Simulation summary

Cd2OS [No. 122]; TASK; TASK-calculated energy separation between the lowest direct gap and the fundamental gap: 0.00 eV
NbO5Ta [No. 62]; HSE06 hybrid DFT; net magnetic moment μ: 0.00 Bohr magnetons per atom
C4CaMg3O12 [No. 148]; r2SCAN meta-GGA; heat of formation: -2.27 eV atom⁻¹ [experiment: C4CaMg3O12 (huntite, R32): formation enthalpy -4529.6 kJ/mol (298.15 K)]
BaIn4Ir (102) [No. 51]; r2SCAN meta-GGA; surface formation energy: 0.82 J/m2
BaCaMgSb2 [No. 36], temperature: 300, mass of: Sb, mass: 74.9; Boltzmann equation in r²SCAN+rVV10, with Sb's mass set to 74.9; share of κ_lat due to interband phonon tunnelling at 300 K (r2SCAN, Boltzmann equation, mass substitution on one element): 3.96 %; r2SCAN BTE 4ph share of heat-carrying phonon scattering at T = 300 K with mass substitution on one element: 7.0 %; phonon mean free path at 50% cumulative lattice thermal conductivity at 300 K (BTE, r2SCAN, one element's mass changed): 26.9 nm; κ_L along a at 300 K (BTE, r2SCAN, one element's mass modified): 2.55 W/(m·K); phonon thermal conductivity along the b axis at T = 300 K from r²SCAN Boltzmann transport calculations with the mass of one atomic species modified: 1.79 W/(m·K); phonon thermal conductivity in the c direction at 300 K from the BTE with r2SCAN force constants and one element assigned a different mass: 1.77 W/(m·K)
Cu2SSiTe2 [No. 36]; r2SCAN meta-GGA; lattice thermal conductivity along the a axis at 300 K from the Boltzmann transport equation with r2SCAN: 4.22 W/(m·K); κ_L along b at 300 K (r2SCAN, phonon BTE): 4.32 W/(m·K); κ_L,c(300 K) from DFT (r2SCAN) + phonon BTE: 4.59 W/(m·K); phonon mean-free-path at a normalised accumulated thermal conductivity of 0.5 at 300 K (Peierls–Boltzmann equation, r²SCAN): 135.5 nm; average lattice thermal conductivity κ_L at 300 K without isotope scattering (Boltzmann transport equation, r2SCAN): 4.43 W/(m·K); proportion of heat-carrying phonon scattering due to four-phonon interactions in an r2SCAN BTE calculation at 300 K: 10.7 %
orthorhombic calcium titanium trioxide; r2SCAN meta-GGA; heat of formation: -3.45 eV atom⁻¹ [experiment: formation enthalpy -1661 kJ/mol (perovskite, orthorhombic, 298 K)]
HfSnY [No. 139]; r2SCAN meta-GGA; maximum local magnetic moment: 0.59 Bohr magnetons; saturation magnetic polarisation J_s: 0.22 T; modulus of the electron spin polarization P(E_F): 2 %; energetic preference for ferromagnetism over the lowest-lying alternative ordering: 10 meV per magnetic atom